Crystal, System, Functional, Remark, Result
tetragonal (P42/nmc) ZrO2 with Y on 6.25% of the cation sites and compensating vacancies on 1.56% of the O sites, "clamped to the polar phase's (111) plane at +1% biaxial strain, in its own lowest orientation, one quasi-random Zr30Y2O63 cell", r2SCAN, "the same calculation in r2SCAN+rVV10 missed its lab check; the tetragonal cell is distorted, and is tetragonal only on average", "mean static k value at fixed strain 40.2; out-of-plane static dielectric constant (constant strain, fourfold axis ~55° from the surface normal) 32.7; smallest eigenvalue of the static εr tensor at zero strain change 20.6; intermediate principal component of the static permittivity tensor (clamped) 40.9; largest eigenvalue of the static dielectric tensor at fixed strain 59.0"
"polar orthorhombic (Pca2_1) ZrO2, La on 3.12% of cation sites, Ga on 3.12% of cation sites, compensating O vacancies on 1.56% of O sites", "zero external stress, random alloy modelled by one Zr30LaGaO63 SQS", PBEsol, -, "mean static k value at fixed strain 26.6; static dielectric constant for E ∥ a (long axis), clamped cell 23.6; b-axis static k value at fixed strain 28.0; static dielectric constant along the polar c axis at fixed strain 28.3"
monoclinic (P21/c) HfO2 with La on 6.25% of cation sites and F on 3.12% of anion sites, "zero external stress, random alloy modelled by one Hf30La2O62F2 SQS", PBEsol, -, mean static k value at fixed strain 18.9; smallest eigenvalue of the static εr tensor at zero strain change 15.9; intermediate principal component of the static permittivity tensor (clamped) 19.5; largest eigenvalue of the static dielectric tensor at fixed strain 21.5
rutile TiO2 with 1 Ti replaced by Sn in a supercell of 8 formula units, "pseudomorphic (110) layer on MoO2, SG Cm, ideal rutile axes a ≤ b, monodomain, 0 K, const. strain", r2SCAN+rVV10 with PBEsol's Born charges and ε∞, "this method missed its lab check; the cell is polar, so this may be a frozen ferroelectric's response; undoped rutile TiO2 comes out much too soft", avg. static dielectric constant κ 56.3; static out-of-plane permittivity 73.6; a-axis static dielectric constant 51.3; b-axis static dielectric constant 51.3; static dielectric tensor component εcc 66.4
Ruddlesden-Popper Sr2TiO4 with 4 Ca for Sr in 4 formula units, "lowest arrangement found, stress-free, space group P-421m, the ideal Ruddlesden-Popper cell's axes a ≤ b, single domain at 0 K and fixed strain", PBEsol, the same calculation in r2SCAN+rVV10 missed its lab check, avg. static dielectric constant κ 58.0; a-axis static dielectric constant 77.1; b-axis static dielectric constant 77.1; static dielectric tensor component εcc 19.8
polar o-Hf0.5Zr0.5O2 co-doped on the cation sublattice with Sc (6.25%) and W (3.12%), "zero external stress, random alloy modelled by one Zr15Hf14Sc2WO64 SQS", LDA, -, "mean static k value at fixed strain 23.4; static dielectric constant for E ∥ a (long axis), clamped cell 20.6; b-axis static k value at fixed strain 25.7; static dielectric constant along the polar c axis at fixed strain 23.8"
rutile-phase TiO2 containing 1 Sc in place of Ti and 1 F in place of O per 8 formula units, "most stable arrangement identified, unstressed, Imm2 (No. 44), ideal rutile frame with a ≤ b, mechanically clamped monodomain at 0 K", PBEsol, the same calculation in r2SCAN+rVV10 missed its lab check; undoped rutile TiO2 comes out much too soft, avg. static dielectric constant κ 114; a-axis static dielectric constant 119; b-axis static dielectric constant 119; static dielectric tensor component εcc 105
"In/Nb co-substituted ZrO2 (monoclinic, P21/c) with cation fractions of 12.5% and 12.5%, respectively", "zero external stress, random alloy modelled by one Zr24In4Nb4O64 SQS", r2SCAN, -, mean static k value at fixed strain 21.4; smallest eigenvalue of the static εr tensor at zero strain change 17.0; intermediate principal component of the static permittivity tensor (clamped) 22.7; largest eigenvalue of the static dielectric tensor at fixed strain 24.4
polar Pca2₁ ZrO2 containing Pb on 3.12% of cation sites together with compensating O-site vacancies on 1.56% of O sites, "zero external stress, random alloy modelled by one Zr31PbO63 SQS", HSE06, -, "mean static k value at fixed strain 25.4; static dielectric constant for E ∥ a (long axis), clamped cell 21.7; b-axis static k value at fixed strain 26.6; static dielectric constant along the polar c axis at fixed strain 27.7"
"Al/W co-substituted Hf0.5Zr0.5O2 (monoclinic, P21/c) with cation fractions of 12.5% and 6.25%, respectively", "zero external stress, random alloy modelled by one Hf13Zr13Al4W2O64 SQS", HSE06, -, mean static k value at fixed strain 20.4; smallest eigenvalue of the static εr tensor at zero strain change 15.5; intermediate principal component of the static permittivity tensor (clamped) 20.1; largest eigenvalue of the static dielectric tensor at fixed strain 25.4
tetragonal (P42/nmc) Hf0.5Zr0.5O2 with Y on 6.25% of the cation sites and compensating vacancies on 1.56% of the O sites, "clamped to the polar phase's (001) plane at -1% biaxial strain, in its own lowest orientation, one quasi-random Hf15Zr15Y2O63 cell", LDA, the same calculation in r2SCAN+rVV10 missed its lab check, "mean static k value at fixed strain 38.3; static relative permittivity perpendicular to the film plane, strain held fixed, 4-fold axis lying in the plane 47.3; smallest eigenvalue of the static εr tensor at zero strain change 21.6; intermediate principal component of the static permittivity tensor (clamped) 44.7; largest eigenvalue of the static dielectric tensor at fixed strain 48.7"
"aluminum-doped Hf0.5Zr0.5O2, monoclinic P21/c polymorph, 6.25% cation-site substitution, 1.56% of O sites vacant as compensation", "in-plane cell vectors of the polar phase's (001) plane scaled by -2% biaxial strain, own orientation of lowest energy, one special quasi-random Hf15Zr15Al2O63 cell", LDA, not checked against measurements, "mean static k value at fixed strain 18.0; static κ normal to the film at fixed strain, long axis out-of-plane, 2-fold axis in-plane 15.6; mean electronic dielectric constant 5.07; smallest eigenvalue of the static εr tensor at zero strain change 14.9; intermediate principal component of the static permittivity tensor (clamped) 18.8; largest eigenvalue of the static dielectric tensor at fixed strain 20.4"